Simulation summary

* tetragonal AgCu [No. 123], +2% uniaxial strain along [100], other dimensions held: HSE06 electronic density of states near the Fermi level (within about 0.2 eV) 0.229 states/eV per atom
* orthorhombic Ti7W5 [No. 65], +3% biaxial strain in the (001) plane, other dimensions held: PBEsol electronic density of states near the Fermi level (within about 0.4 eV) 1.443 states/eV per atom, energy relative to the unstrained structure 30.67 meV atom⁻¹, mean in-plane stress σ∥ (positive = tensile) 10.01 GPa
* SrAuO2 [Cmmm]: MACE-MPA-0 (machine-learned potential) (remark: without LO-TO splitting) highest optical phonon frequency at Γ 464 1/cm
* monoclinic CdCu2Se3SiTe [No. 8]: MACE-MPA-0 (machine-learned potential) volume 24.6 Å³/atom
* monoclinic Hf3SeTe2 [No. 12]: LDA electronic density of states near the Fermi level (within about 0.4 eV) 0.614 states/eV per atom
* cubic CoNi3Se4 [No. 215], -0.5% biaxial strain in the (110) plane: HSE06 (remark: doubtful) calculated VBM–CBM gap 0.00 eV
* orthorhombic MnS2 (manganese disulphide) [No. 42]: rev-vdW-DF2 (remark: doubtful: it relaxed to a cell whose proportions differ from the given one's by over 8%) electronic density of states near the Fermi level (within about 0.2 eV) 0.546 states/eV per atom, average vF 2.618 10⁵ m/s, spin polarization ratio near the Fermi energy 88.89 %, largest atomic spin magnetic moment 1.158 μB [experiment: MnS2 (Pa-3): ordered moment 5 μB (for Mn, 4.2 K)]
* orthorhombic BaGa2Se4 [No. 66], +2.25% biaxial strain in the (010) plane: r2SCAN volume 30.3 Å³/atom
* rhombohedral CsTaBr6 (cesium hexabromotantalate(V)) [No. 148]: r2SCAN calculated minimum vertical band gap 2.336 eV
* tetragonal AlPd4 [No. 87]: MS-PBEl heat of formation -0.55 eV per atom
* cubic Br6GaY [No. 225]: r2SCAN polycrystalline shear modulus in the Voigt-Reuss-Hill approximation 17.43 GPa, Young's modulus E in the Hill approximation 44.88 GPa, C11 79.01 GPa, C12 13.19 GPa, C44 11.07 GPa
* monoclinic Al6CoNbW [No. 3]: PBEsol volume 14.9 Å³/atom
* monoclinic Hg2MgS6Zn3 [No. 6]: PBEsol electron band mass 0.12 m₀
* tetragonal BrILi2O8 [No. 119]: PBEsol total (electronic + ionic) dielectric constant 26.7
* triclinic CH7Ga3O [No. 2]: rVV10 lowest zone-center optical phonon frequency (negative if imaginary) 27.60 1/cm
* MnTaMoIr [P-43m]: rVV10 heat of formation -0.18 eV per atom
* orthorhombic Au2Ni3PdTa2 [No. 72], Ibam order with 50% unlike pairs: vdW-DF2 electronic density of states near the Fermi level (within about 0.4 eV) 0.749 states/eV per atom
* C40 chromium disilicide, +1.5% biaxial strain in the (0001) plane, other dimensions held: HSE06 ⟨dNN⟩ 2.449 Å, minimum first-shell coordination distance d_min of Cr 2.451 Å, largest Cr–ligand distance in the first coordination shell 2.552 Å
* hexagonal Se8Ta3W [No. 187]: r²SCAN+rVV10 volume 22.0 Å³/atom
* YFe2 [Fd-3m]: r2SCAN (remark: doubtful) volume 16.5 Å³/atom
* trigonal Ta2Te8VW [No. 156], -0.8% biaxial strain in the (0001) plane: r²SCAN+rVV10 lattice parameter along the a axis 3.608 Å, c 28.25 Å, ρ 8.434 g/cm³, ⟨dNN⟩ 2.753 Å, minimum first-shell coordination distance d_min of V 2.710 Å, largest V–ligand distance in the first coordination shell 2.711 Å
* tetragonal GdGePt3 [No. 99], on the lattice of ScPt3Ge: PET-OMat-S (machine-learned potential) bulk modulus 83 GPa
* tetragonal NbRh6Ta [No. 123], -3% biaxial strain in the (001) plane: r2SCAN volume 14.0 Å³/atom
* trigonal LaLuSc2Se6 [No. 156], -4.5% uniaxial strain along [1-100]: PBEsol lattice parameter along the a axis 4.325 Å, c 14.70 Å, ρ 5.837 g/cm³, ⟨dNN⟩ 2.706 Å, minimum first-shell coordination distance d_min of La 2.852 Å, largest La–ligand distance in the first coordination shell 3.335 Å
* Be2SnGePAs3 [P1], at 1 GPa: HSE06 calculated minimum vertical band gap 1.606 eV, mh* (harmonic average over directions) 0.205 m₀
* Cu5AuSn2 [Amm2]: SevenNet-l3i5 (machine-learned potential) volume 15.5 Å³/atom
* rhombohedral Cd2Mg2S3Se [No. 160], on the lattice of Mg2Zn2S3Se: r2SCAN calculated VBM–CBM gap 2.51 eV
* monoclinic Cu7Pd3 [No. 12]: HSE06 calculated VBM–CBM gap 0.00 eV
* triclinic C8H7BrSe2 [No. 2]: rVV10 bulk modulus 13 GPa
* tetragonal Fe5Si [No. 123]: MS1 electronic density of states near the Fermi level (within about 0.2 eV) 0.553 states/eV per atom, spin polarization ratio near the Fermi energy -32.82 %, largest atomic spin magnetic moment 2.599 μB
* Ti4RuAu [P4/mmm], +3.6% uniaxial strain along [001], other dimensions held: r2SCAN ⟨dNN⟩ 2.769 Å, minimum first-shell coordination distance d_min of Ru 2.661 Å, largest Ru–ligand distance in the first coordination shell 2.661 Å
* Cu4CdHgSn2Se4Te4 [Amm2]: HSE06 calculated VBM–CBM gap 0.30 eV